Computed values

| crystal | system | functional | remark | lattice thermal conductivity at 300 K for a defect concentration of 1 × 10²¹ cm⁻³ [W m⁻¹ K⁻¹] |
|---|---|---|---|---|
| zinc-blende SiC | Ni_C defect, charge state q = 0 | r²SCAN + T-matrix and Boltzmann transport | this method missed its lab check; may not be converged in the phonon mesh; rough, as it's largely extrapolated to long waves | 45.1 |